At the r²SCAN level, BiLi2NbO6 (space group R3, no. 146) shows a calculated electronic band gap of 1.77 eV.

According to r2SCAN+rVV10, Mo2SSe2Te5W2 (space group Cm, no. 8) (under biaxial strain of +2.4% in the (100) plane, other dimensions fixed) has a harmonic mean of the directional hole effective masses of 1.090 m₀ and an average in-plane stress (tensile positive) of 4.141 GPa.

According to GW (G0W0@PBE), Mo2SSe3 (space group P3m1, no. 156) has a calculated electronic band gap of 1.02 eV.

According to MACE-MPA-0 (machine-learned potential), Ge7Se6Te (space group C2/m, no. 12) has a lowest optical phonon frequency at Γ (imaginary shown as negative) of -44.88 cm⁻¹.

According to RPBE, Li2Co3Ni3C2 (space group P-4m2) has a formation energy of -0.02 eV per atom.

According to r²SCAN, BaFeO10V3 (space group P-1, no. 2) has a total magnetic moment per atom of 0.00 μB/atom.

At the PBEsol level, Ge2NiPd (space group Pmn2_1, no. 31) (+1% axial strain in the [001] direction) shows an average DOS within approximately ±0.2 eV of the Fermi level of 0.318 states/eV per atom, an E_strained − E_unstrained of 0.490 meV per atom and a σ (uniaxial, tension positive) of 1.092 GPa.

According to LDA, AlCNi3 (space group Pm-3m) (-1.5% biaxial strain in the (001) plane) has an average DOS within approximately ±0.2 eV of the Fermi level of 0.382 states/eV per atom, an E_strained − E_unstrained of 7.599 meV per atom and an average in-plane stress (tensile positive) of -8.362 GPa.

According to PET-OMat-S (machine-learned potential), Hf5N6Zr (space group P2/m, no. 10) ((001) biaxial strain, ε = +2%) has an E_strained − E_unstrained of 11.45 meV per atom and an average in-plane stress (tensile positive) of 7.779 GPa.

According to LDA, In4NPAs2 (space group Cm) (+1.6% biaxial strain in the (001) plane) has a volume of 23.9 Å³ per atom.

According to PBEsol, NaSb (space group P4/mmm, no. 123) ((001) biaxial strain, ε = +1%) (remark: without LO-TO splitting) has a maximum zone-center phonon frequency (no LO-TO splitting) of 179 cm⁻¹.

At the SevenNet-0 (machine-learned potential) level, Ti2Zr (space group P6/mmm, no. 191) ((0001) biaxial strain, ε = +0.5%) shows an E_strained − E_unstrained of 0.168 meV per atom and an average in-plane stress (tensile positive) of 0.275 GPa.

At the PET-OMAD-S (machine-learned potential) level, TlAu3S2 (space group C2/m) shows a formation energy of -0.01 eV per atom.

At the revTPSS level, B2C2InNa (space group P-3m1, no. 164) (at p = 3 GPa) shows a calculated electronic band gap of 0.00 eV.

At the PBEsol level, SnGe2N4 (space group R3m) shows an elastic modulus C33 of 431.2 GPa, an elastic modulus C44 of 114.3 GPa, an isotropic Poisson ratio (VRH) of 0.246, an empirical-model Hv of 18.92 GPa, a longitudinal sound velocity v_l (polycrystalline) of 7.370 km s⁻¹ and a transverse sound velocity v_t of the polycrystalline aggregate of 4.275 km s⁻¹.

According to SevenNet-0 (machine-learned potential), MgHfO3 (space group P4mm) has a lowest optical phonon frequency at Γ (imaginary shown as negative) of 58.54 cm⁻¹.

At the PBEsol level, HfO5W (space group Pm, no. 6) shows a volume of 13.6 Å³ per atom.

At the PBE level, BiO2Se2V (space group Cmmm, no. 65) shows an average DOS within approximately ±0.2 eV of the Fermi level of 0.547 states/eV per atom, a spin polarisation in the vicinity of the Fermi level of 29.72 % and a highest spin magnetic moment among all atomic sites of 0.654 μB.

At the PBEsol level, pseudobrookite MgO5Ti2 (at p = 3 GPa) shows a maximum first-shell O–neighbour separation r_max of 2.181 Å and a volumetric change of -1.687 %.

According to PBE+D3(BJ), GaInS2 (space group P-6m2, no. 187) has a B_0 of 32 GPa.

At the PBE level, Mn3Fe3GaSi (space group R3m) (+1.5% uniaxial strain along [0001], other dimensions held) (remark: doubtful) shows a total magnetic moment per atom of 0.50 μB/atom.

At the r²SCAN level, Cd2CoMgO4 (space group P3m1, no. 156) (remark: not the ground state) shows a volume of 14.0 Å³ per atom.

According to PBEsol, CoCu (space group P-6m2, no. 187) has an average DOS within approximately ±0.2 eV of the Fermi level of 1.035 states/eV per atom, a mean Fermi speed of 3.191 10⁵ m/s, a spin polarisation in the vicinity of the Fermi level of -68.21 % and a highest spin magnetic moment among all atomic sites of 1.708 μB.

According to LDA+SOC, VW2 (space group Fmmm, no. 69) has an average DOS within approximately ±0.2 eV of the Fermi level of 0.522 states/eV per atom and a mean Fermi speed of 6.380 10⁵ m/s.